First-principles data

| formula | space group | case | functional | remark | result |
|---|---|---|---|---|---|
| tetragonal Al5PAs2Sb2 | I-4m2, tetragonal | - | PET-OMAD-S+D3(BJ) (machine-learned potential) | - | shear modulus (Hill average) 31.60 GPa; Young's modulus (Hill average) 81.85 GPa; elastic constant C11 113.6 GPa; elastic constant C12 31.79 GPa; elastic constant C13 53.97 GPa; elastic constant C33 92.52 GPa |
| rhombohedral Pt4B | R-3m, rhombohedral | - | DFT (r2SCAN) | - | lattice constant a 5.561 Å; lattice constant c 15.87 Å; density 18.55 g/cm³; mean distance to the nearest neighbour 2.270 Å |
| Nb3CrAl2B2 | P3m1 | on the lattice of Nb3CrAl2C2 | MS0 | - | density of states within about 0.2 eV of the Fermi level 0.448 states/eV per atom |
| cubic Na2CoF6 | Fm-3m, cubic | - | DFT (LDA) | - | magnetic moment 0.11 μB/atom |
| triclinic C6Cl8O4 | P-1, triclinic | - | r2SCAN+D3(BJ) | - | formation energy -0.47 eV/atom |
| trigonal ZrPtSe2Te2 | P-3m1, trigonal | - | PET-OMAD-S (machine-learned potential) | doubtful: it includes the strain energy of another functional's geometry | formation energy -0.64 eV/atom |
| hexagonal Zr3Co2Ga3 | P-62m, hexagonal | - | TASK | - | density of states within about 0.2 eV of the Fermi level 0.480 states/eV per atom |
| orthorhombic Cr3Al2B2 | Cmmm, orthorhombic | biaxially strained by +2% in the (001) plane | DFT (r2SCAN) | not the ground state | longest distance from Al to its first shell of neighbours 2.290 Å; strain normal to the (001) plane -1.036 % |
| hexagonal Ti6SnBi2 | P-62m, hexagonal | - | DFT-PBEsol | - | shear modulus (Hill average) 29.82 GPa; Young's modulus (Hill average) 82.13 GPa; elastic constant C11 154.4 GPa; elastic constant C12 116.0 GPa; elastic constant C13 83.64 GPa; elastic constant C33 137.0 GPa |
| RuCo2GeSi2 | Amm2 | -1% uniaxial strain along [001] | DFT (r2SCAN) | - | magnetic moment 0.31 μB/atom |
| rhombohedral ordered Mg0.5Zn0.5O | R-3m, rhombohedral | - | PBEsol+D3 | - | volume 9.4 Å³/atom |
| tetragonal TiZnGa2 | P4/mmm, tetragonal | - | DFT (r2SCAN) | - | volume 14.8 Å³/atom |